1. ordered AgGe2As1.5P1.5 (P1): GGA-PBEsol formation energy referenced to the Cc phases of AgGe2P3 and AgGe2As3 13.73 meV/atom